r2SCAN meta-GGA predicts that InBO3 [Pnma] has a nearest-neighbour bond length d(B–O) of 1.37 angstrom and a nearest-neighbour bond length d(In–O) of 2.15 angstrom.

r2SCAN meta-GGA gives La2Co2O3Se2 [I4/mmm] an average net Bader charge per La atom of 2.06 e, an average net Bader charge per Co atom of 1.06 e, an average net Bader charge per O atom of -1.32 e and an average net Bader charge per Se atom of -1.13 e.

r²SCAN+U gives KSrCrO4 [Pnma] an average volume per atom of 15 Å³/atom.

r2SCAN meta-GGA predicts that Ca2Ga3Si [Pmm2] has a reflectivity (450 nm) of 46 %, a reflectivity (550 nm) of 49 %, a reflectivity (633 nm) of 42 % and a reflectivity (650 nm) of 41 %.

r2SCAN meta-GGA predicts that Ca2MgAl [Fm-3m] has an incompressibility of 34 GPa.

r²SCAN+rVV10 predicts that BPS4 [P222] has a G-modulus of 10.2 GPa, a Young's modulus E of 26.4 GPa, a Poisson's ratio of 0.29, a crystal density of 2.22 g cm⁻³, a bulk modulus (K) of 14.2 GPa and an elastic anisotropy index Aᵁ of 37. Measurements on BPS4 (α, orthorhombic, I222) find a density of 2.12 g/cm³ (calculated from measured lattice parameters, X-ray).

r²SCAN+rVV10 predicts that CsGd2CuSeS3 [Cmcm] has an energy offset ΔE to the next same-spin valence band of 0.00 eV.

r2SCAN meta-GGA gives Ir2InAl [P4/mmm] an avg. Im ε_inter for λ from 800 to 2500 nm of 18.